Calculated properties

LDA (VWN) predicts that a neutral magnesium vacancy in sellaite (F₂Mg) (24-site supercell) (remark: doubtful) has a cell spin magnetic moment of 2 Bohr magnetons and a maximum spin magnetic moment on a single atom of 0.377 Bohr magnetons.
r2SCAN predicts that MnFePt6 (Fm-3m) (remark: not the ground state) has a mean atomic volume of 14.8 Å³ per atom.